Simulation summary

| compound | space group | theory | cohesive energy including spin-orbit coupling [eV/atom] |
|---|---|---|---|
| F6IrK | R-3 | r²SCAN | 3.73 |
| H6IrLiRb2 | P-3m1 | r²SCAN | 2.87 |
| Rb3NaOs2O8 | P-3m1 | r²SCAN | 4.48 |
| Na4O5W | P-1 | r²SCAN | 4.78 |
| NbO6TaZn | P2_12_12 | r²SCAN | 6.32 |
| WC-type HfS | P-6m2 | r²SCAN | 6.16 |
| C13H16N4PtS4 | P-1 | r2SCAN+rVV10 | 4.61 |
| Be4HfOs | F-43m | r²SCAN | 5.36 |
| CaIrVO6 | C2/c | r²SCAN | 5.40 |
| O9W2Y2 | Pbcn | r²SCAN | 6.72 |
| KLiO4W | Cc | r²SCAN | 5.45 |
| F6Pt | Pnma | r2SCAN+rVV10 | 2.85 |
| HfNa3O8Sc3 | R-3m | r²SCAN | 6.15 |
| RbOsF6 | R-3 | r²SCAN | 4.15 |
| Cl6RbTa | C2/c | r2SCAN+rVV10 | 3.94 |
| IrLi3Mg2O6 | C2/m | r²SCAN | 4.73 |
| TaOF3 | P42/mnm | r2SCAN+rVV10 | 6.05 |
| Lu2W3O12 | Pbcn | r²SCAN | 6.66 |
| La6P2PtS3 | C2/m | r2SCAN+rVV10 | 5.93 |
| LiNa2O6Pt2 | C2/m | r²SCAN | 4.07 |
| AlS4Ta | P2/m | r2SCAN+rVV10 | 5.08 |
| AlFeIrZr | F-43m | r²SCAN | 5.68 |
| C7H7NS4W | P-1 | r2SCAN+rVV10 | 4.89 |
| Li4IrO5 | I4/m | r²SCAN | 4.34 |
| WO2Cl2 | Pmc21 | r2SCAN+rVV10 | 5.04 |
| C2H10N2OS3W | P2_1/c | r2SCAN+rVV10 | 4.07 |
| NbO6Ta2 | P4_2/mnm | r²SCAN | 7.10 |
| PtY8Zn2 | C2/m | r²SCAN | 4.06 |
| cis-Cl2H6N2Pt | - | r2SCAN+rVV10 | 3.47 |
| NaLiPtO3 | P21/m | r²SCAN | 4.08 |
| Cl4F2PtRb2 | I4/mmm | r2SCAN+rVV10 | 3.38 |
| Rb3KW2S8 | P-3m1 | r2SCAN+rVV10 | 4.22 |